Simulation summary

We ran rev-vdW-DF2 on SiH(CH3)3* → SiH(CH3)2* + CH3* on Mo(110) (remark: not checked against measurements) and found that its energy of reaction with all species adsorbed separately is -1.74 eV.
We ran optB88-vdW//rev-vdW-DF2 on the splitting of surface-bound CH3CH2OH into surface-bound CH3CH2O and H on the ruthenium (0001) surface already carrying 1.9 ethylcyclopentadienyl ligands per square nanometer (slab area 1.59 × 10⁻¹⁴ cm² per cell) (remark: not checked against measurements) and found that its energy of reaction with all species adsorbed separately is -0.74 eV.
We ran optB88-vdW//r2SCAN+rVV10 on the reaction SiMe3Cl → C3H8ClSi* + H* (by C-H scission; SiMe3Cl = chlorotrimethylsilane) on clean Cu(111) surface (0.88 nm² of surface per supercell) (remark: not checked against measurements) and found that its reaction energy with the products still adsorbed and the surface annealed, referenced to the separated reactants is 0.22 eV.
We ran optB88-vdW//r2SCAN+rVV10 on the reaction F* + SiMe3(NMe2) → NMe2* + SiMe3F (SiMe3(NMe2) = (dimethylamino)trimethylsilane) on fluorine-functionalized amorphous SiO2 at a coverage of 4.1 F/nm² (1.45 nm² of surface per supercell) (remark: not checked against measurements; one patch of a glass that a learned potential made; the slab has a lower form) and found that its reaction energy from the separated reactants to the adsorbed products is -1.26 eV, its ΔE, separated reactants → separated products is -0.64 eV and its byproduct desorption energy, E_des is 0.62 eV.
When *C2H4 → *CH2CH + *H on Rh(111) predosed with carbon to 4.0 atoms nm⁻² (slab area 1.01 × 10⁻¹⁴ cm² per cell) is calculated with optB88-vdW//rev-vdW-DF2 (remark: not checked against measurements), the energy of reaction with all species adsorbed separately is 0.29 eV.
We ran r2SCAN+rVV10//rev-vdW-DF2 on the reaction Ir(hfac)* → Ir* + hfac* on Ir(211) (hfac: hexafluoroacetylacetonate) (remark: this method puts whole depositions too far uphill) and found that its energy of reaction with all species adsorbed separately is 0.10 eV.